When CuP2 (P21/c) (no spin) is calculated with DFT (r2SCAN), the calculated smallest direct gap is 1.01 eV. When BaMg2Ga2N4 (No. 83) is calculated with hybrid DFT (HSE06), the calculated smallest direct gap is 2.89 eV. We ran hybrid DFT (HSE06) on La7Ga16RuO36 (No. 1) and found that its calculated smallest direct gap is 2.63 eV. We ran hybrid DFT (HSE06) on GaAsSe3 (No. 36) and found that its calculated smallest direct gap is 1.94 eV and its calculated band-gap energy (incl. SOC) is 1.45 eV. When Sr(C3HO4N4)2·4H2O (C2/c) is calculated with hybrid DFT (HSE06), the calculated smallest direct gap is 3.02 eV. We ran hybrid DFT (HSE06) on CuGeAsS (No. 9) and found that its calculated smallest direct gap is 0.98 eV, its calculated band-gap energy (incl. SOC) is 0.98 eV, its ρ is 4.97 g cm⁻³ and its energy above the convex hull of competing phases is 85 meV per atom. When Zn2SiO4-III (Pnma) is calculated with r2SCANh, the calculated smallest direct gap is 4.36 eV, the ρ is 4.29 g cm⁻³ and the energy above the convex hull of competing phases is 15 meV per atom. In the lab, Zn2SiO4 (willemite, R-3) shows a band gap of 5.4 eV and a density of 4 g/cm³. When Mg2SeS (P-4m2) is calculated with hybrid DFT (HSE06), the calculated smallest direct gap is 3.86 eV and the calculated band-gap energy (incl. SOC) is 3.75 eV.